Formula & Space group & Theory & Compression modulus [GPa] \\
\hline
NbTa2O7F & Cmmm & r²SCAN & 250 \\
Zn3Au2Ba2 & C2/m & r²SCAN & 50 \\
In3AgPt4Sr2 & P-4m2 & r²SCAN & 90 \\
AlRuMnNb & F-43m & r²SCAN & 162 \\
Y3PdZn3Si2 & P-62m & r²SCAN & 92 \\
Ga2PdMg3Y3 & P-62m & r²SCAN & 68 \\
SnPd6Mg & P4/mmm & r²SCAN & 155 \\
RhSi3As2 & P1 & r²SCAN & 113 \\
PdIrLaAs2 & P4/nmm & r²SCAN & 138 \\
GaMgSr2 & Fm-3m & r²SCAN & 26 \\
Ca2Mn2N3 & C2/m & r²SCAN & 108 \\
Ga4Ti2Tb & I4/mmm & r²SCAN & 102 \\